First-principles data

| formula | symmetry | system | functional | remark | result | measured |
|---|---|---|---|---|---|---|
| rhombohedral Hg2Mg2SnTe5 | R3m, #160 | - | DFT (PBEsol) | - | formation energy -0.40 eV per atom | - |
| YbCo2Ga2 | I4/mmm | -2% biaxial strain in the (001) plane | HSE06 hybrid DFT | - | calculated band gap 0.00 eV | - |
| tetragonal Ag2AlBaTe4 | I-42m, #121 | - | DFT-LDA | - | density of states within about 0.2 eV of the Fermi level 0.396 states/eV per atom | - |
| orthorhombic AgMg2Sr | Cmcm, #63 | - | PET-OMat-S (machine-learned potential) | - | formation energy -0.22 eV per atom | - |
| SrCu3 | R-3m | - | PET-OMat-S (machine-learned potential) | without LO-TO splitting | highest zone-center phonon frequency 222 cm⁻¹ | - |
| GeSc2Te4 | I-4 | - | r2SCAN meta-GGA | - | formation energy -0.77 eV per atom | - |
| bcc Fe | - | - | OFR2 | - | net magnetic moment 2.15 μB per atom | saturation moment per atom = 2.221 μB |
| rhombohedral BiIn2S | R-3m, #166 | - | DFT-LDA | - | volume 25.3 Å³ per atom | - |
| tetragonal RhTi | - | uniaxial strain ∥ [001]: +3% | DFT (PBEsol) | - | mean Fermi velocity 3.636 10⁵ m/s; energy relative to the unstrained cell 6.195 meV/atom; uniaxial stress, positive in tension 4.795 GPa | - |
| monoclinic C3H9ClSn | P21/m, #11 | pressurized to 1 GPa | HSE06+D3 | doubtful | hole mass (harmonic mean over directions) 2.761 m_e | - |
| rhombohedral AgAuCu3Dy | R3m, #160 | - | r2SCAN meta-GGA | - | spin polarisation near the Fermi level -41.66 %; largest spin moment on one atom 4.662 μB | - |
| trigonal Au3PdSb6 | P3m1, #156 | - | DFT (PBEsol) | - | density of states within about 0.2 eV of the Fermi level 0.548 states/eV per atom | - |
| Mg2Si | Fm-3m | - | optB88-vdW | - | lowest optical phonon at the zone centre (negative if imaginary) 257.0 cm⁻¹ | - |
| Heusler Cu2MnSn | - | uudd state | HSE06 hybrid DFT | - | calculated band gap 0.00 eV | - |
| Fe2C | I4/mcm | at 4 GPa | PET-OMat-S (machine-learned potential) | - | volume 8.6 Å³ per atom | - |
| hexagonal Ga2La | P6/mmm, #191 | uniaxial strain ∥ [1-100]: -1% | HSE06 hybrid DFT | - | density of states within about 0.2 eV of the Fermi level 0.398 states/eV per atom; mean Fermi velocity 6.260 10⁵ m/s; energy relative to the unstrained cell 1.168 meV/atom; uniaxial stress, positive in tension -1.628 GPa | - |
| scheelite-type BaO4W | - | uniaxial strain ∥ [001]: -2.4% | mBEEF | - | energy relative to the unstrained cell 1.989 meV/atom; uniaxial stress, positive in tension -1.353 GPa | - |
| hexagonal GeRu2 | P63/mmc, #194 | - | PBEsol+DMFT | - | largest lasting moment of a d shell in the paramagnet 0.507 μB; largest instantaneous moment of a d shell 1.608 μB; mass enhancement of the quasiparticles 1.457 | - |
| MgPtNiIn | F-43m | +2% uniaxial strain along [111] | HSE06 hybrid DFT | - | density of states within about 0.2 eV of the Fermi level 0.367 states/eV per atom; mean Fermi velocity 9.428 10⁵ m/s | - |
| rhombohedral AuPd4 | R-3m, #166 | - | r2SCAN meta-GGA | - | volume 15.4 Å³ per atom | - |
| WMoAs2Br2 | P3m1 | -1% biaxial strain in the (0001) plane | HSE06+D3(BJ) | - | calculated band gap 1.08 eV | - |
| tetragonal Ge4La2Pt3Rh | P-4m2, #115 | - | BEEF-vdW | doubtful | density of states within about 0.2 eV of the Fermi level 0.614 states/eV per atom | - |
| monoclinic Au4HfZn | C2/m, #12 | - | MACE-MPA-0 (machine-learned potential) | without LO-TO splitting | highest zone-center phonon frequency 155 cm⁻¹ | - |
| monoclinic Ge2NiPd | P21/m, #11 | uniaxial strain ∥ [001]: -3.6% | PET-MAD-S 1.6 (machine-learned potential) | - | volume 14.6 Å³ per atom | - |